Calculated properties

1. solution-phase equilibrium HO$_2$⁻ + [Co(H$_2$O)$_6$]²⁺ ⇌ [Co(HO$_2$)(H$_2$O)$_5$]⁺ + H$_2$O (solvent: water), ligand, in any protonation state: peroxide: ωB97M-V/SMD//B3LYP-D4 with no outer waters (remark: this method missed its lab check; the method's mean absolute error on like measurements is 8.1 log units) binding constant expressed as log10 K at 25 °C 11.0, Δ$_r$G° at 25 °C -62.8 kJ/mol
2. the reaction Al(C2H5)3(g) + Co(CO)3(NO)(g) → CoAl(s) + 3 C2H4(g) + 3 CO(g) + 3/2 H2(g) + NO(g): optB88-vdW//rev-vdW-DF2 (remark: this method missed its lab check, putting depositions too far uphill) electronic reaction energy ΔE$_r$ 5.28 eV, free energy of reaction, ΔG$_r$, at 200 °C and a partial pressure of 1 bar for each gas 0.60 eV, free energy of reaction, ΔG$_r$, at 300 °C and a partial pressure of 1 bar for each gas -0.25 eV, free energy of reaction, ΔG$_r$, at 400 °C and a partial pressure of 1 bar for each gas -1.09 eV
3. amorphous In-Ga-Zn oxide (In:Ga:Zn = 2:1:1), In atom (bonded to 6 O at 2.06 to 2.56 Å), defect-free, quenched sample 4: r2SCAN with semicore states (remark: such values missed their lab check, which had only other elements; a learned potential made the glass) C_Q (e²qQ/h) of ¹¹⁵In 304 MHz
4. gas-phase reaction Ir(acac)(CO)2 → Ir(CO)2 + acac, acac: acetylacetonate: a collision-limit estimate on r2SCAN-D4//PBE0-D3(BJ) with Lindemann falloff (remark: not checked against measurements; spin-orbit coupling is treated only roughly) log10 of the upper-bound first-order rate constant (s⁻¹) at 300 °C under 100 Pa of N$_2$ -20.1
5. monoclinic ZrO2 (P21/c), interstitial C, charge -1, spin 1/2, about C1 symmetry, nucleus: Zr with 7 O at 2.13 to 2.33 Å and 1 C at 2.19 Å, 2.19 Å from the atom with the most spin: r2SCAN on HSE06 geometries (remark: this charge is never the stable one; the isotropic part lacks core polarization; in a test radical the isotropic part was over 25% off the all-electron value) anisotropic component (A∥ − A$_{iso}$)/2 of the ⁹¹Zr hyperfine tensor -3.48 MHz
6. non-crystalline In–Ga–Zn oxide with [In]:[Ga]:[Zn] = 5:1:3, Zn atom (bonded to 4 O; to 5 O without the defect; 3.55 Å from the defect) at interstitial H (charge -1; as H on metal; nearest metals Zn at 1.7 Å, In at 1.9 Å, In at 2.9 Å, Zn at 3.1 Å and In at 3.5 Å): LAK on r2SCAN geometries (remark: such values missed their lab check; a learned potential made the glass; usually not the lowest form at this charge; includes a lasting rearrangement of the glass) ⁶⁷Zn NMR quadrupolar coupling parameter C_Q 34.6 MHz
7. HfO2 (Pca21), C on O's site, charge -1, spin 1/2, on the O site with 4 Hf at a mean 2.18 Å, about C1 symmetry, nucleus: Hf with 6 O at 2.04 to 2.28 Å and 1 C at 2.19 Å, 2.19 Å from the atom with the most spin: HSE (remark: the electron may be partly the host's own; the isotropic part lacks core polarization) Hf-177 isotropic HFCC 61.3 MHz, b(¹⁷⁷Hf) in A∥ = a + 2b 7.43 MHz
8. α-cristobalite SiO2(101) with 4.9 single silanols per nm², Si atom (in Cl3H2HfO3Si; bonded to 3 O, and to O of the surface) of the adsorbed product of the step Si-O-H* + HfCl4 → Si-O-HfCl3* + HCl (earlier: SiCl4 binds at O-H and loses Cl as HCl, then H2O replaces the grafted group's Cl with OH, releasing HCl (three times)), coverage 0.61 per nm²: r2SCAN ΔSCF on r2SCAN+rVV10 geometries (remark: not checked against measurements; the product may have lower forms) Si 2p3/2 CLS relative to Si coordinated to 4 Cl in an isolated SiCl$_4$ molecule -1.93 eV, Si 2p3/2 BE shift, initial-state part (reference: Si bonded to 4 Cl in gas-phase SiCl$_4$) -1.95 eV, screening term in ΔE$_B$(Si 2p3/2) relative to Si bound to 4 Cl in SiCl$_4$(g) 0.02 eV